Calculated properties

* BaCa2MgSe4 [Cmcm], iodine replacing selenium (ISe) (next to 2 Mg), 12.5% I: PBEsol+D3(BJ) (remark: doubtful: the moment doesn't fit the electron count, so bands are partly filled on this k-mesh) net spin moment of the cell 0.735 μB, largest spin moment on one atom 0.046 μB
* ordered In0.25Ga0.25Al0.5N [C2/m], neutral nitrogen vacancy (VN) (next to 3 Al, 2 Ga and 1 In), 32-atom cell, from the pure elements: PBEsol defect formation energy 3.27 eV
* SnPb3GeSi [Cm]: r2SCAN density of states within about 0.4 eV of the Fermi level 0.168 states/eV per atom, energy of mixing from SnGe4Si and SnPb4Si in the Cm structure 28.27 meV/atom
* B1 InAs, sodium replacing indium (NaIn), 1 in 16: PBEsol lattice constant a 5.662 Å, mean distance from the doped site to its 6 nearest neighbours 2.985 Å, change in volume per atom 0.303 %
* TaMnNi14 [P4/mmm]: PBEsol lattice constant a 4.980 Å, lattice constant c 7.003 Å
* Pd2In [Pnma], (100) surface plane, 8.4 Å film: r2SCAN mean distance to the nearest neighbour 2.700 Å, distance between the film's outermost nuclei 7.221 Å, shortest distance between two atoms 2.646 Å
* Mo2P3 [P-6m2], neutral phosphorus vacancy (VP) (4-fold site), 35-atom cell, P-rich: LDA (remark: doubtful: it includes the strain energy of another functional's geometry) defect formation energy 3.65 eV
* Ca2Ag7Al3 [P2/m], neutral silver-on-aluminum antisite defect (AgAl) (next to 7 Ag and 1 Al), 24-atom cell: PBEsol density of states within about 0.4 eV of the Fermi level 0.409 states/eV per atom
* BaNbRhAs2 [I-4m2], (100) surface plane, 6.1 Å film: r2SCAN work function 3.40 eV
* Au3Ag2 [P4/m], neutral Ag vacancy, 30-atom cell, Au-rich: SevenNet-l3i5 (machine-learned potential) defect formation energy 0.52 eV
* Bi3SbSTe5 [Cm], neutral bismuth vacancy (VBi) (site 2 of 3), 30-atom cell: rVV10 mean outward shift of the defect site's first shell of neighbours -0.107 Å, largest shift of a host atom 0.238 Å
* Hf2Mn3Ga [P63/mmc], (10-10) surface, 4.2 Å film: HSE06 density of states within about 0.2 eV of the Fermi level 0.622 states/eV per atom, spin polarisation near the Fermi level 11.03 %, largest spin moment on one atom 4.321 μB
* Ba7Bi3O2 [I4/mmm], tin replacing bismuth (SnBi) (9-fold site), 1 in 6: BEEF-vdW (remark: doubtful: it includes the strain energy of another functional's geometry) substitution energy 0.34 eV
* Zr3InC [Pm-3m]: PBEsol energy of formation -0.62 eV per atom
* Mg2Nb2O7 [C2/m], (110) surface plane, 5.2 Å film: r²SCAN+SOC electron affinity 3.32 eV
* Ta2RuAl3 [P63/mmc], (10-10) surface plane, 4.4 Å film: PBEsol+DMFT largest lasting moment of a d shell in the paramagnet 0.079 μB, largest instantaneous moment of a d shell 1.445 μB, mass enhancement of the quasiparticles 1.032
* Rh2CuAl3 [P2/m]: HISS calculated band gap 0.00 eV
* Co2PdNiGe8 [C2]: PET-OMat-S (machine-learned potential) shear modulus (Hill average) 44.95 GPa, Young's modulus (Hill average) 119.5 GPa, highest zone-centre vibration of the computed cell 256.8 cm⁻¹, energy of mixing from Co3NiGe8 and Pd3NiGe8 in the C2 structure 13.69 meV/atom, Poisson's ratio (Hill average) 0.329, longitudinal speed of sound in a polycrystal 4.790 km/s
* Ti2Ga [Cmcm], hafnium replacing titanium (HfTi) (next to 6 Ga and 6 Ti), 4.17% Hf: r2SCAN density of states within about 0.4 eV of the Fermi level 0.928 states/eV per atom
* GeTiTe3, neutral tellurium-on-titanium antisite defect (TeTi) in a sheet, 30-atom cell: r2SCAN height between the outermost atoms 3.727 Å, mean outward shift of the defect site's first shell of neighbours 0.178 Å, largest shift of a host atom 0.194 Å
* ordered PdBiTe0.25Se0.75 [R3]: optB88-vdW volume 24.7 Å³ per atom
* PdAu3Cu2In3 [P-62m], neutral copper vacancy (VCu), 27-atom cell: WC density of states within about 0.4 eV of the Fermi level 0.359 states/eV per atom
* Cs2TeO2F4 [C2/m], chlorine replacing oxygen (ClO), 1 in 8: r2SCAN net spin moment of the cell 1 μB, largest spin moment on one atom 0.254 μB
* MgAg8Sn2 [C2/m], (110) surface plane, 7.9 Å film: HSE06 density of states within about 0.2 eV of the Fermi level 0.350 states/eV per atom